DFT results

amorphous InGaZnO4, Ga atom (with a share of the trapped electrons; neighbours O at 1.94, 1.95 and 1.97 Å; nearest metal Zn at 2.44 Å; 1.47 Å from the defect) at an O vacancy holding one H (charge -1; as H on metal; the missing O was bonded to 3 In and 1 Ga; nearest metals Ga at 1.5 Å, Zn at 1.9 Å, Ga at 2.2 Å, Zn at 3.2 Å and Ga at 3.3 Å); HSE06 on r2SCAN geometries (remark: such values missed their lab check; a learned potential made the glass; metals trap two of the electrons, and in HSE06 such forms are almost never as stable as charge +1; the sign means little, as η is near 1); ⁷¹Ga QCC (C_Q) 16.3 MHz; η_Q 0.92